| Crystal | Symmetry | System | Theory | Remark | Result |
|---|---|---|---|---|---|
| NaPrTe2 | Fd-3m | - | DD-r2SCANH | 4f levels left out | computed bandgap energy 2.0 eV |
| TaGa3 | I4/mmm | (112)-oriented surface | DFT-LDA | - | E_surf 1.4 J/m2 |